First-principles data

HSE06 ΔSCF on r²SCAN geometries predicts that a Zn atom (with a share of the trapped electrons; neighbours O at 2.00, 2.02 and 2.14 Å; nearest metal Ga at 2.45 Å; 2.73 Å from the defect) at interstitial H (charge -1; as a hydroxyl; nearest metals Ga at 2.5 Å, Ga at 2.6 Å, Ga at 2.6 Å, Ga at 2.6 Å and In at 2.6 Å) in amorphous In-Ga-Zn-O (In:Ga:Zn = 1:2:1) (remark: not checked against measurements; a learned potential made the glass; metals trap two of the electrons, and in HSE06 such forms are almost never as stable as charge +1; without the cell's charged background, about 0.2 eV higher per unit of positive charge) has a Zn 2p BE shift vs. mean Zn BE of the defect-free film of -0.39 eV.
r2SCAN gives a C dopant on an O site (CO) in monoclinic WO3 [P21/c] (4e position, CN = 2 (W), average neighbour distance 1.97 Å) (remark: a lower state may be missing) a N_unpaired (q = +6) of 0.0, a N_unpaired (q = +5) of 1 and a μ_C in the PAW sphere at defect charge state q = +5 of 0.00 Bohr magnetons.
HSE06 gives the C_Si–H complex near the interface between SiO2 and the polar faces of 4H-SiC (4H-SiC(0001) Si-face/SiO2, interface no. 1, 3.2 Å on the semiconductor side) (remark: one site in one model; the passivant doesn't stay bonded at the defect; this method missed its lab check) a thermodynamic charge-state transition energy (+1/0) measured from the valence band top of 4H-SiC of 1.51 eV and a thermodynamic charge-state transition energy (0/-1) measured from the valence band top of 4H-SiC of 2.20 eV.
r2SCAN predicts that polar orthorhombic (Pca21) ZrO2 with uncompensated vacancies on 1.56% of the O sites ((111) film at +2% biaxial strain, Zr32O63 cell) (remark: not checked against measurements) has an average low-frequency dielectric constant at constant strain of 28.8, a static dielectric constant normal to the film at fixed strain of 27.5, an average high-frequency dielectric constant ε_∞ of 5.24, a κ along the long axis a (static, fixed strain) of 22.8, a static relative permittivity ε_r along the b axis at constant strain of 31.1 and an ε_cc(0) at fixed strain, c being the polar axis of 32.4.
a mean-field microkinetic model on rev-vdW-DF2 (worse than guessing on published processes) gives thermally activated (plasma-free) ALD of MoSi2 on tetragonal MoSi2(112) with Si termination, half-cycles in the order Mo(CO)6, SiH2I2 (doses: 10 Pa for 2 s then 100 Pa for 10 s, with 5 s purges) (remark: this model missed its lab check; the model has no sink for the precursor's carbon, so any that stays limits growth; saturation is unsure, as dense layers rebuild the surface; no growth of MoSi2; that may be false, as this functional puts deposition too far uphill; not yet steady) a net growth per cycle (GPC) of Mo at 200 °C of 0.00 atoms/nm² and a net growth per cycle (GPC) of Si at 200 °C of 0.00 atoms/nm².
r²SCAN ΔSCF predicts that a metal with a share of the trapped electrons at an O vacancy holding one H (charge -1; with two electrons trapped on metals) in amorphous InGaZnO4 cooled from the melt at 270 K/ps (remark: not checked against measurements; a learned potential made the glass; most sites may ionize in a larger cell; some sites aren't minima in HSE06; most sites include a lasting rearrangement of the glass; most sites are probably less stable than at charge +1) has a 1σ width of the In 3d core-level shift (CLS) distribution for the 25 sites where that species is In of 0.39 eV.
r²SCAN+rVV10 gives polar orthorhombic (Pca21) HfO2 with Y on 6.25% of the cation sites and compensating vacancies on 1.56% of the O sites ((111) film at +1% biaxial strain, one quasi-random Hf30Y2O63 cell) an average Bader charge of Y of 2.24 e, an average Bader charge of Hf of 2.73 e and an average Bader charge of O of -1.37 e.
r²SCAN+rVV10 predicts that the reaction Al-N + H2 → Al-H + H-N of one molecule with one Al-N bond in non-crystalline AlN (at one 1.9 Å bond picked as typical, with the attacked Al bonded to 4 N, and the leaving N to 4 Al at angles of 112°, 116° and 121° to the bond, before the molecule comes) (remark: a learned potential made the glass) has a net charge on the attacked Al by Bader partitioning of 2.41 e and a QTAIM charge of the leaving N atom of -2.40 e.
LAK on r²SCAN geometries gives an O atom (bonded to 3 Ga; 3.97 Å from the defect) at an O vacancy (charge +2; the missing O was bonded to 3 Ga; nearest metals Ga at 2.0 Å, Ga at 2.2 Å, Ga at 2.3 Å, Ga at 3.2 Å and Ga at 3.9 Å) in amorphous indium gallium oxide with an atomic In:Ga ratio of 1:5 (remark: such values missed their lab check; a learned potential made the glass) a ¹⁷O QCC (C_Q) of 4.64 MHz.
r2SCAN gives A15 Nb3Bi (r2SCAN-relaxed structure) an average Fermi velocity of 3.39 ×10⁵ m/s.
r2SCAN gives a Ge dangling bond (backed by two Ge and one Si) near the interface of SiO2 on relaxed Si0.25Ge0.75(001) (0.5 Å into the Si0.25Ge0.75 from interface 2, total charge +1, reaction: Ge-H + H on an anion → bare Ge + H2) (remark: one path at one site in one model; the same calculation in HSE06 missed its lab check) a ΔE‡ (forward) of 0.35 eV, a backward barrier of 0.35 eV and a reaction energy of 0.01 eV.
r²SCAN+rVV10 gives the reaction Si-N + H2O → Si-OH + H-N of one molecule with one Si-N bond in amorphous Si4O5N2 (at one 1.76 Å bond picked as typical, with the attacked Si bonded to 3 O and 1 N, and the leaving N to 3 Si at angles of 111° and 119° to the bond) (remark: this method missed its lab check on reaction energies; a learned potential made the glass) a ΔE_rxn (vs. free molecule + empty glass, negative = favourable) of 0.38 eV.